Formula; Space group; Case; Theory; Remark; Energy of formation [eV per atom]; lab value
BaAgCu2; #166; -; r2SCAN+SOC; -; -0.05; -
Ga3AlBSb5; R3m; -; DFT (LDA); -; 0.05; -
Pb4Sn3Se2Te5; #160; -; PET-OMat-S (machine-learned potential); -; -0.40; -
Re3WTe2S2Se4; #6; -; revTPSS; doubtful: it includes the strain energy of another functional's geometry; -0.19; -
RbKLiP; #186; -; DFT-r2SCAN; doubtful: it relaxed to a cell whose proportions differ from the given one's by over 8%; -0.42; -
V3W2Al; #123; -; RPA@r2SCAN; -; -0.12; -
VO2; P21/c; -; DFT (LDA); doubtful: it includes the strain energy of another functional's geometry; -2.64; formation enthalpy = -344 kcal/mol for V2O4 (298 K)
CuRhF6; #163; -; GAM; doubtful: it includes the strain energy of another functional's geometry; -1.52; -
LuGaSn2; #129; -; MS-PBEl; doubtful: it includes the strain energy of another functional's geometry; -0.40; -
SmIn2O4Cl; #123; -; DFT-PBEsol; -; -1.79; -
Fe9Al2Ga; C2/m; C2/m order; DFT-PBEsol; -; -0.17; -
CCl3F3Sn; #12; -; PET-MAD-S 1.6+D3(BJ) (machine-learned potential); -; -1.38; -
C28H26Sn2; #2; -; DFT (LDA); doubtful: it includes the strain energy of another functional's geometry; 0.09; -
Rb2CaZn2S4; #12; -; DFT-PBEsol; -; -1.28; -
BaNb3O8; #11; -; DFT-PBEsol; -; -2.77; -
NbAuAl; #194; -; MS1; -; -0.44; -
BaSn2; #191; -; DFT-r2SCAN; -; -0.60; -
C10H8As3O6V; #5; -; r2SCAN+D3(BJ)-ATM; -; -0.24; -
CaLa2IrO6; #148; -; vdW-DF-cx; doubtful: it includes the strain energy of another functional's geometry; -2.76; -
Sr2Co3Ag4; #69; -; DFT-PBEsol; not the ground state; 0.13; -
AgH2PO4; #43; -; DFT-PBEsol; -; -1.43; -
NaMg3CdP3; #25; -; DFT-HSE06; doubtful: it includes the strain energy of another functional's geometry; -0.51; -
La2Zr2S7; #227; -; SevenNet-l3i5 (machine-learned potential); -; -1.78; -
BaNi4InO7; #216; -; DFT-PBEsol; -; -1.17; -